DFT results

r²SCAN gives Tl$_{2}$AgTeO$_{6}$ (R3) a calculated energy band gap of 0.00 eV.

HSE gives PbCr$_{3}$S$_{5}$ (C2/m) a calculated energy band gap of 0.00 eV.

r²SCAN predicts that TaMoIr$_{2}$ (P4/mmm) has a calculated energy band gap of 0.00 eV.

HSE predicts that KTlBeCl$_{4}$ (P2$_{1}$/m) has a calculated energy band gap of 5.80 eV.